| Crystal | Symmetry | System | Theory | Remark | Formation energy E_f [eV] |
|---|---|---|---|---|---|
| ScRbGeCl6 | P312 | neutral chlorine-site vacancy (VCl), relative to the pure elements, supercell of 27 atoms | PBEsol | - | 3.34 |
| NiRb2As2 | Cmcm | neutral nickel on the arsenic site (NiAs), relative to the pure elements, supercell of 30 atoms | LDA | doubtful: it includes the strain energy of another functional's geometry | 3.66 |
| AgBa4Ge | C2/c | neutral barium-site vacancy (VBa) (site 1 of 2), relative to the pure elements, supercell of 24 atoms | MACE-MPA-0 (machine-learned potential) | - | 0.51 |
| Al2Ga6N5P3 | Pm | neutral gallium-site vacancy (VGa) (site 4 of 6), relative to the pure elements, supercell of 32 atoms | PBEsol | doubtful | 2.88 |
| BaPt2Au3 | P6/mmm | neutral Pt vacancy, 36-atom cell, from the pure elements | PET-OMAD-S (machine-learned potential) | - | 0.47 |
| Zn11Ca | I41/amd | neutral zinc-site vacancy (VZn) (site 3 of 3), 24-atom cell, Ca-rich growth conditions | OFR2 | doubtful: it includes the strain energy of another functional's geometry | 0.63 |
| SnGe10Si | Cm | neutral germanium-site vacancy (VGe) (site 4 of 10), relative to the pure elements, supercell of 36 atoms | r2SCAN | doubtful | 2.51 |
| Cs2GeSe4 | P-1 | neutral cesium-site vacancy (VCs) (site 1 of 2), relative to the pure elements, supercell of 28 atoms | HSE06 | doubtful: it includes the strain energy of another functional's geometry | 4.03 |
| FePd5Sb | P4/mmm | neutral Sb vacancy, 28-atom cell, from the pure elements | MACE-MPA-0 (machine-learned potential) | - | 2.81 |
| WMo5C3 | Cm | neutral W vacancy, 36-atom cell, from the pure elements | PET-OMat-S (machine-learned potential) | - | 2.35 |
| Y4Au3Zn | P4/mmm | neutral Au vacancy (8-fold site), 32-atom cell, from the pure elements | BEEF-vdW | doubtful: it includes the strain energy of another functional's geometry | 2.09 |
| AlInZn3Se6 | R3 | neutral selenium-site vacancy (VSe) (next to 1 Al, 1 In and 1 Zn), relative to the pure elements, supercell of 33 atoms | PET-OMat-S+D3(BJ) (machine-learned potential) | - | 2.46 |